When hexagonal calcium aluminum silicide (CaAl$_{2}$Si$_{2}$) (No. 194) is calculated with PET-OMAD-S (machine-learned potential), the heat of formation is -0.28 eV atom⁻¹. When rhombohedral lead zirconium oxide (PbZrO$_{3}$) (No. 167) is calculated with LAK (remark: doubtful: it includes the strain energy of another functional's geometry), the heat of formation is -2.84 eV atom⁻¹. We ran PET-MAD-S 1.6 (machine-learned potential) on CdPbF6 (R-3) (+3% biaxial strain in the (0001) plane, other dimensions held) and found that its minimum optical phonon frequency ω$_{min}$ at the Γ point (imaginary modes negative) is 85.02 cm^-1. When CuBS2 (I-42d) (+0.5% uniaxial strain along [110]) is calculated with DFT (PBEsol), the strain-induced change in total energy is 0.204 meV atom⁻¹ and the axial stress under uniaxial loading (tensile positive) is 0.948 GPa. We ran HSE06 hybrid DFT on ZrTi2Pd3Si3 (P3m1) (remark: without LO-TO splitting) and found that its ω$_{max}$(Γ) is 326 cm^-1. When tetragonal hafnium telluride (HfTe$_{2}$) (No. 139) is calculated with HSE06 hybrid DFT (remark: doubtful: it includes the strain energy of another functional's geometry), the heat of formation is -0.27 eV atom⁻¹. We ran r2SCAN+D4 on tetragonal ordered InAs$_{0.5}$P$_{0.25}$Sb$_{0.25}$ (No. 82) (+2% biaxial strain in the (001) plane) and found that its V/N is 29.5 Å³ per atom. We ran BEEF-vdW on trigonal hafnium titanium niobium nitride (Hf$_{2}$Ti$_{3}$NbN$_{6}$) (No. 164) and found that its heat of formation is -1.53 eV atom⁻¹.